{"formula": "SeS", "sg": "No. 19", "case": "Sb dopant on a Se site (site 2 of 2), 1 in 16", "xc": "LDA", "net spin moment of the cell [μB]": 1, "largest spin moment on one atom [μB]": 0.642}
{"formula": "fergusonite-type EuTaO4", "case": "N dopant on an O site (3-fold site), 1 in 16", "xc": "PBEsol", "substitution energy [eV]": 4.97}
{"formula": "Sc3RuAl2", "sg": "No. 123", "case": "neutral Sc-on-Ru antisite, 24-atom cell", "xc": "LDA", "density of states within about 0.4 eV of the Fermi level [states/eV per atom]": 0.633}
{"formula": "BaSc2As2", "sg": "No. 139", "case": "(101)-oriented surface, 4.2 Å film", "xc": "r²SCAN", "density of states within about 0.2 eV of the Fermi level [states/eV per atom]": 1.476}
{"formula": "BaCaMnTe3", "sg": "Cmcm", "case": "Sb substituting for Te (6-fold site), 1 in 18", "xc": "PBEsol", "remark": "not the ground state", "net spin moment of the cell [μB]": 29, "largest spin moment on one atom [μB]": 4.181}
{"formula": "OsRu2Pd4", "sg": "C2/m", "xc": "PET-MAD-S 1.6 (machine-learned potential)", "shear modulus (Hill average) [GPa]": 95.63, "Young's modulus (Hill average) [GPa]": 249.9, "highest zone-centre vibration of the computed cell [cm⁻¹]": 229.3, "energy of mixing from Os3Pd4 and Ru3Pd4 in the C2/m structure [meV/atom]": 4.895, "Poisson's ratio (Hill average)": 0.306, "longitudinal speed of sound in a polycrystal [km/s]": 5.020}
{"formula": "Hf2As", "sg": "P-62m", "case": "(10-10) surface, 12.5 Å film", "xc": "LDA", "remark": "doubtful: it includes the strain energy of another functional's geometry", "surface energy [J/m²]": 1.73}
{"formula": "CaMg5As4", "sg": "No. 164", "case": "In dopant on a Mg site (site 1 of 3), 1 in 35", "xc": "DD-RSH-CAM", "net spin moment of the cell [μB]": 1, "largest spin moment on one atom [μB]": 0.275}
{"formula": "Cd5STe4", "sg": "No. 44", "case": "(100)-oriented surface, 4.5 Å film", "xc": "HSE06", "electron affinity [eV]": 3.20}
{"formula": "Al3B2As5", "sg": "No. 8", "case": "neutral As vacancy (next to 1 B), 30-atom cell", "xc": "TASK", "net spin moment of the cell [μB]": 0.991, "largest spin moment on one atom [μB]": 0.150}
{"formula": "SrCaIrPtSn4", "sg": "No. 38", "xc": "r²SCAN", "formation energy [eV per atom]": -0.69}
{"formula": "Ru3Ga2Al", "case": "(010)-oriented slab, about 13 Å thick ({110} on the underlying cubic axes)", "xc": "HISS", "work function [eV]": 4.79}
{"formula": "ZrTiV2Si8", "sg": "No. 1", "case": "neutral Si vacancy (next to 6 Si, 2 Ti, 2 V and 2 Zr), 36-atom cell", "xc": "HISS", "density of states within about 0.4 eV of the Fermi level [states/eV per atom]": 0.262}
{"formula": "LiNbIrAl", "sg": "No. 216", "case": "neutral Li-on-Ir antisite, 32-atom cell, from the pure elements", "xc": "LAK", "formation energy [eV]": 5.43}
{"formula": "MgIrZn2", "sg": "No. 139", "xc": "r²SCAN", "density of states within about 0.4 eV of the Fermi level [states/eV per atom]": 0.331}
{"formula": "Mg2C3", "sg": "No. 12", "case": "Pb dopant on a Mg site, 6.25% Pb", "xc": "HSE06", "lattice constant a [Å]": 4.871, "lattice constant b [Å]": 4.724, "lattice constant c [Å]": 5.128, "mean distance from the doped site to its 6 nearest neighbours [Å]": 2.588, "change in volume per atom [%]": 4.587}